1. Ga1 Po2 Sb1 in R-3m, no. 166, (11-23)-oriented surface: r²SCAN+D4 work function 4.1 eV
2. Ag1 As1 Cu2 O4 in C2/c, no. 15: r²SCAN+rVV10 density 6.19 g/cm³, energy above competing phases 66 meV/atom, cohesive energy 4.08 eV/atom
3. P2 Sc1 W1 in P21/c, no. 14: the learned potential PET-MAD, at its own relaxed structure and not DFT's volume in a learned potential, at its own relaxed structure 16.59 Å³ per atom, formation energy in a learned potential, at its own relaxed structures -0.930 eV per atom, energy above rivals in a learned potential, at its own relaxed structures 125 meV per atom
4. FrNdHgPoTe2 in Cmcm: r²SCAN+rVV10 volume 40 Å³ per atom
5. Au2 Cu1 Se4 Ti1 in P21/m, no. 11: r²SCAN+rVV10 density 8.19 g/cm³, energy above competing phases 194 meV/atom, cohesive energy 3.80 eV/atom, states at Fermi level 0.42 per eV per atom
6. Au1 Ga1 S2 in Ibam, no. 72: r²SCAN+rVV10 density 6.40 g/cm³, cohesive energy 3.79 eV/atom
7. Ge3 N5 Ti1 in R3m, no. 160: r²SCAN formation energy -0.4 eV per atom
8. Zn2SnSe4 in I-42m: HSE06 calculated band gap 2.1 eV
9. Al1 Fe2 O4 in C2/c, no. 15: r²SCAN+U volume 10 Å³ per atom
10. ZnGe2(NH3)2(CH3)2SeS3 in P1, no. 1: HSE06 calculated least direct gap 3.63 eV, density 1.64 g/cm³, energy above competing phases 17 meV/atom
11. Ag1 Ca4 O5 in C2/m, no. 12: r²SCAN volume 14 Å³ per atom
12. potassium trithiostannate in Pnma, no. 62: r²SCAN+rVV10 volume 28 Å³ per atom